PBEsol on HSE06 geometries gives Tc on Si's site in α-quartz SiO2 [P3221] (charge +2, spin 1/2, about C2 symmetry, nucleus: Tc with 4 O at 1.74 to 1.75 Å, part of the defect and with the most spin) (remark: not checked against measurements; the sign means little, as η is near 1) a quadrupole coupling eQVzz/h of ⁹⁹Tc of 15.0 MHz.